First-principles data

With r²SCAN, we obtain for Pca2₁ Hf0.75Zr0.25O2 with 3.12% Si on the cation sites (zero stress, one Hf23Zr8SiO64 special quasirandom structure (SQS)) (remark: not checked against measurements) a computed E_g (counting any defect levels) of 4.63 eV. Calculations on an O atom (bonded to 1 In and 2 Ga; 2.99 Å from the defect) at an O vacancy holding one H (charge -1; as H on metal; the missing O was bonded to 1 In and 2 Ga; nearest metals Ga at 1.7 Å, Ga at 1.9 Å, In at 2.2 Å, In at 3.2 Å and Ga at 3.5 Å) in amorphous In-Ga-O with In:Ga = 1:2 with LAK on r²SCAN geometries (remark: such values missed their lab check; a learned potential made the glass; the structure isn't a minimum in HSE06; metals trap two of the electrons, and in HSE06 such forms are almost never as stable as charge +1) yield a NQCC C_Q for ¹⁷O of -4.47 MHz. Calculations on a surface Si atom (bonded to 3 O, and to O of the adsorbate; 1.6 Å below the adsorbate-free surface's top heavy atom) beside reacted Hf(OiPr)4 (split into C9H21HfO3 (on O) and C3H7O (on Si)) on OH-terminated amorphous SiO2 (4.1 OH nm⁻²) (adsorption density 0.34 nm⁻²) with r²SCAN on r²SCAN+rVV10 geometries (remark: one small patch, and a learned potential made the glass; the surface is metastable, as it has a lower form; other products may be lower) yield a ground-state q_Bader(Si) of 3.23 e and a Bader charge on core-ionised Si, counting the hole's positive charge of 3.48 e. Calculations on Zn replacing Ti (ZnTi) in N2TaTi [I41/amd] (ordered phase of the alloy) with r²SCAN (remark: not checked against measurements) yield a heat of solution of zinc (references: bulk Zn and bulk Ti) of 3.33 eV. Calculations on an N atom (bonded to 2 C and Hf; one of 2 alike) of intact adsorbed Hf(NMe2)4 on clean (010)-oriented NiSi surface (Pnma convention, b shorter than a and c) (adsorption density 0.44 nm⁻²) with PBEsol ΔSCF on r²SCAN+rVV10 geometries (remark: its lab check passed, but had no case like this; the thin slab distorts; the surface is metastable, as it has a lower form; partly dissociated, with a bond stretched by over 18%) yield a N 1s binding energy (referenced to the Fermi level, calibrated to one measured line) of 398.21 eV. Calculations on gaseous WO(OH)4 with ωB97X-D3(BJ) yield a net dipole moment of 3.22 D. Calculations on Ru at the coincidence-site interface formed by Ir(111) and wurtzite-type AlN(000-1) with N termination (most compressed Ir site substituted (one solute per 0.77 nm²), 4:3 commensurate cells, misorientation 30°, AlN strains 1% and 1%) with r²SCAN (remark: not checked against measurements; an idealized interface, with no sites tried inside the AlN) yield a segregation energy relative to a substitutional site in bulk Ir (negative = favorable segregation) of 0.05 eV. With HSE06, we obtain for a near-interfacial C_i defect in the Al2O3-on-4H-SiC(0001) structure (4.4 Å from the C-face 4H-SiC (000-1) interface (interface 2) into the amorphous Al2O3, (1 Al + 2 O) bonded at q = +2, (3 Al + 1 O) bonded at q = -2) (remark: one site in one model; includes a wider rearrangement of the stack; this method missed its lab check; includes rebonding) a vertical transition level for charge 0 to -1 above the VBM of 4H-SiC of 3.24 eV, a relaxation energy after the vertical transition from charge 0 to -1 of 1.39 eV, a vertical transition level for charge -1 to 0 above the VBM of 4H-SiC of 0.35 eV, a relaxation energy after the vertical transition from charge -1 to 0 of 1.50 eV and a ΔQ (0/-1) of 3.2 amu^½ Å. Calculations on the reaction NH2* + O* → NH* + OH* on Mo/Si-terminated tetragonal MoSi2(110) with rev-vdW-DF2 (remark: not checked against measurements) yield a reaction energy for separately adsorbed reactants and products of 0.15 eV. With PBEsol, we obtain for diffusion of the N vacancy along the Σ17 (410)[001] symmetric tilt grain boundary in rock-salt TiN (remark: not checked against measurements) an E_m along [001] of 1.83 eV, an E_m along [1-40] of 2.67 eV, a lowest-direction migration energy relative to bulk of -1.88 eV and a migration barrier in the easiest direction minus the bulk's, plus the segregation energy of -1.75 eV. Calculations on the C–Ti complex (CSi–TiSi) in β-trisilicon tetranitride (net magnetization 0 μB (q = 0), 1 μB (q = -1), metastable geometry for q = 0) with HSE06 yield a ΔQ (0/-1) of 0.96 amu^½ Å and a peak atomic displacement for the 0/-1 charge-state pair of 0.07 Å. With RPBE//rev-vdW-DF2, we obtain for Al(CH3)3/RuAl(110) with mixed Al/Ru termination (remark: the same calculation in rev-vdW-DF2 missed its lab check on binding energies) a harmonic-oscillator adsorption free energy at 10 Pa, 200 °C of 0.69 eV, a harmonic-oscillator adsorption free energy at 10 Pa, 300 °C of 0.97 eV and a harmonic-oscillator adsorption free energy at 10 Pa, 400 °C of 1.25 eV.